We ran MACE-MPA-0 (machine-learned potential) on Be2ZnS2Se (Cmc2_1, no. 36) and found that its VRH shear modulus G is 41.80 GPa, its VRH Young's modulus is 106.7 GPa, its Poisson's ratio (Voigt–Reuss–Hill average) is 0.277, its longitudinal wave speed c_L in a polycrystal is 6.102 km/s, its shear sound speed (polycrystalline) is 3.392 km/s and its elastic-constant Debye temperature T_D is 435.2 K. We ran SevenNet-l3i5 (machine-learned potential) on Hf3PO (Cmcm, no. 63) and found that its VRH shear modulus G is 64.30 GPa, its VRH Young's modulus is 171.5 GPa, its Poisson's ratio (Voigt–Reuss–Hill average) is 0.334, its longitudinal wave speed c_L in a polycrystal is 4.584 km/s, its shear sound speed (polycrystalline) is 2.291 km/s and its elastic-constant Debye temperature T_D is 305.0 K. When Sr4PbS5 (I4/mmm) is calculated with SevenNet-l3i5 (machine-learned potential), the VRH shear modulus G is 26.44 GPa, the VRH Young's modulus is 67.30 GPa, the second-order elastic constant C11 is 83.36 GPa, the second-order elastic constant C12 is 42.64 GPa, the second-order elastic constant C13 is 22.57 GPa and the second-order elastic constant C33 is 102.4 GPa. When TaCoNiTi (F-43m) is calculated with PET-OMat-S (machine-learned potential), the VRH shear modulus G is 16.07 GPa, the VRH Young's modulus is 46.78 GPa, the second-order elastic constant C11 is 191.3 GPa, the second-order elastic constant C12 is 167.9 GPa, the second-order elastic constant C44 is 19.90 GPa and the Poisson's ratio (Voigt–Reuss–Hill average) is 0.456. We ran PET-OMat-S (machine-learned potential) on manganese monosulfide (Fm-3m, no. 225) (remark: not the ground state) and found that its VRH shear modulus G is 51.71 GPa, its VRH Young's modulus is 121.3 GPa, its second-order elastic constant C11 is 148.2 GPa, its second-order elastic constant C12 is 18.56 GPa, its second-order elastic constant C44 is 44.45 GPa and its Poisson's ratio (Voigt–Reuss–Hill average) is 0.173. Measurements on it find a C11 of 143 GPa (NaCl structure), a C12 of 74 GPa (NaCl structure) and a C44 of 52 GPa (NaCl structure). When Ca2CoWO6 (Fm-3m, no. 225) is calculated with PET-OMat-S (machine-learned potential), the VRH shear modulus G is 64.46 GPa, the VRH Young's modulus is 168.9 GPa, the second-order elastic constant C11 is 246.7 GPa, the second-order elastic constant C12 is 99.49 GPa, the second-order elastic constant C44 is 58.99 GPa and the Poisson's ratio (Voigt–Reuss–Hill average) is 0.310. When NaAlSiO4 (I-4) (on the lattice of AgAlSiO4) is calculated with PBEsol, the VRH shear modulus G is 33.81 GPa, the VRH Young's modulus is 85.30 GPa, the second-order elastic constant C11 is 104.3 GPa, the second-order elastic constant C12 is 26.74 GPa and the second-order elastic constant C13 is 45.30 GPa. As measured, unstrained NaAlSiO4 (nepheline, P63) has a shear modulus of 28.2 GPa (natural mineral, Southeast Tuva) and a Young's modulus of 77.4 GPa (natural mineral, Vishnevya Mts). When Zr2SnP (P6_3/mmc, no. 194) is calculated with PET-OMat-S (machine-learned potential), the VRH shear modulus G is 41.50 GPa, the VRH Young's modulus is 109.8 GPa, the second-order elastic constant C11 is 128.2 GPa, the second-order elastic constant C12 is 80.96 GPa, the second-order elastic constant C13 is 90.54 GPa and the second-order elastic constant C33 is 163.6 GPa. When TaNbW2Co8 (P3m1) is calculated with PET-OMat-S (machine-learned potential), the VRH shear modulus G is 98.98 GPa, the VRH Young's modulus is 258.6 GPa, the second-order elastic constant C11 is 387.3 GPa, the second-order elastic constant C12 is 148.7 GPa, the second-order elastic constant C13 is 141.5 GPa and the second-order elastic constant C33 is 363.8 GPa. We ran PET-MAD-S 1.6 (machine-learned potential) on Ir3RhAl4 (P2/m, no. 10) and found that its VRH shear modulus G is 94.85 GPa, its VRH Young's modulus is 245.0 GPa, its Poisson's ratio (Voigt–Reuss–Hill average) is 0.291, its longitudinal wave speed c_L in a polycrystal is 5.220 km/s, its shear sound speed (polycrystalline) is 2.832 km/s and its elastic-constant Debye temperature T_D is 392.0 K. When Ni2GeSi (P2_1, no. 4) is calculated with MACE-MPA-0 (machine-learned potential), the VRH shear modulus G is 44.59 GPa, the VRH Young's modulus is 122.2 GPa, the Poisson's ratio (Voigt–Reuss–Hill average) is 0.370, the longitudinal wave speed c_L in a polycrystal is 5.373 km/s, the shear sound speed (polycrystalline) is 2.441 km/s and the elastic-constant Debye temperature T_D is 356.9 K. When NiCu3O6 (Cmmm) is calculated with CHGNet 0.3.0 (machine-learned potential), the VRH shear modulus G is 32.59 GPa, the VRH Young's modulus is 90.82 GPa, the Poisson's ratio (Voigt–Reuss–Hill average) is 0.394, the longitudinal wave speed c_L in a polycrystal is 5.688 km/s, the shear sound speed (polycrystalline) is 2.384 km/s and the elastic-constant Debye temperature T_D is 372.6 K. When LiGeBiTe3 (P3m1) is calculated with rev-vdW-DF2, the VRH shear modulus G is 19.84 GPa, the VRH Young's modulus is 49.75 GPa, the second-order elastic constant C11 is 68.04 GPa, the second-order elastic constant C12 is 19.26 GPa and the second-order elastic constant C13 is 20.64 GPa. When Mg2ZrCu4Ge (P4/mmm, no. 123) is calculated with MACE-MPA-0 (machine-learned potential), the VRH shear modulus G is 35.22 GPa, the VRH Young's modulus is 93.48 GPa, the second-order elastic constant C11 is 149.4 GPa, the second-order elastic constant C12 is 34.13 GPa, the second-order elastic constant C13 is 83.11 GPa and the second-order elastic constant C33 is 113.4 GPa. We ran PET-OMat-S (machine-learned potential) on Hf4Mo (R-3m, no. 166) and found that its VRH shear modulus G is 40.78 GPa, its VRH Young's modulus is 109.2 GPa, its second-order elastic constant C11 is 175.6 GPa, its second-order elastic constant C12 is 93.38 GPa, its second-order elastic constant C13 is 74.28 GPa and its second-order elastic constant C33 is 178.5 GPa. We ran PET-OMat-S (machine-learned potential) on Ir2Co5Ni3 (P3m1, no. 156) and found that its VRH shear modulus G is 99.74 GPa, its VRH Young's modulus is 257.8 GPa, its second-order elastic constant C11 is 369.7 GPa, its second-order elastic constant C12 is 149.4 GPa, its second-order elastic constant C13 is 117.0 GPa and its second-order elastic constant C33 is 360.0 GPa. We ran PET-MAD-S 1.6 (machine-learned potential) on SrPd2Si2 (P4/nmm, no. 129) and found that its VRH shear modulus G is 37.62 GPa, its VRH Young's modulus is 100.1 GPa, its second-order elastic constant C11 is 160.1 GPa, its second-order elastic constant C12 is 42.81 GPa, its second-order elastic constant C13 is 85.67 GPa and its second-order elastic constant C33 is 140.8 GPa. When GeSi4C5 (Cm) is calculated with PET-OMat-S (machine-learned potential), the VRH shear modulus G is 173.0 GPa, the VRH Young's modulus is 401.8 GPa, the Poisson's ratio (Voigt–Reuss–Hill average) is 0.161, the theoretical Vickers hardness (H_v, empirical model) is 26.12 GPa, the longitudinal wave speed c_L in a polycrystal is 10.66 km/s and the shear sound speed (polycrystalline) is 6.776 km/s. We ran PET-OMAD-S (machine-learned potential) on Sn6Ge3Si5 (R3m, no. 160) and found that its VRH shear modulus G is 26.89 GPa, its VRH Young's modulus is 69.53 GPa, its second-order elastic constant C11 is 92.75 GPa, its second-order elastic constant C12 is 36.81 GPa, its second-order elastic constant C13 is 33.96 GPa and its second-order elastic constant C33 is 109.1 GPa. When Cs2PdTeO6 (P-3m1) is calculated with PBEsol, the VRH shear modulus G is 13.44 GPa, the VRH Young's modulus is 35.72 GPa, the second-order elastic constant C11 is 40.55 GPa, the second-order elastic constant C12 is 17.90 GPa and the second-order elastic constant C13 is 7.50 GPa. When matlockite-type PbFBr is calculated with rVV10, the VRH shear modulus G is 17.80 GPa, the VRH Young's modulus is 47.49 GPa, the ΔE (vs. Cmcm phase) is -79.57 meV atom⁻¹ and the Poisson's ratio (Voigt–Reuss–Hill average) is 0.334. When YSc2InC (P4/mmm, no. 123) is calculated with SevenNet-0 (machine-learned potential), the VRH shear modulus G is 37.11 GPa, the VRH Young's modulus is 97.49 GPa, the second-order elastic constant C11 is 170.9 GPa, the second-order elastic constant C12 is 62.52 GPa, the second-order elastic constant C13 is 47.03 GPa and the second-order elastic constant C33 is 136.5 GPa. We ran PET-MAD-S 1.6 (machine-learned potential) on NaSrLaBr6 (P3, no. 143) and found that its VRH shear modulus G is 16.17 GPa, its VRH Young's modulus is 41.93 GPa, its second-order elastic constant C11 is 51.18 GPa, its second-order elastic constant C12 is 22.80 GPa, its second-order elastic constant C13 is 27.24 GPa and its second-order elastic constant C33 is 52.74 GPa. When SrAl2ZrO6 (P4/mmm, no. 123) is calculated with SevenNet-0 (machine-learned potential), the VRH shear modulus G is 109.0 GPa, the VRH Young's modulus is 276.8 GPa, the second-order elastic constant C11 is 337.3 GPa, the second-order elastic constant C12 is 149.4 GPa, the second-order elastic constant C13 is 125.1 GPa and the second-order elastic constant C33 is 332.7 GPa.